First-principles data

Formula & Space group & Theory & Energy of formation [eV/atom] \\
\hline
Zr3W(P2O7)4 & P1 & DFT (r2SCAN) & -2.67 \\
HfBeB4 & Cmmm & r2SCAN+rVV10 & -0.49 \\